DFT results

## Y6Cu2S [P21/c]
DFT-r2SCAN results
states at the Fermi level: 0.82 per eV per atom

## Y4Rh7Sb6 [Im-3m]
DFT-r2SCAN results
states at the Fermi level: 0.47 per eV per atom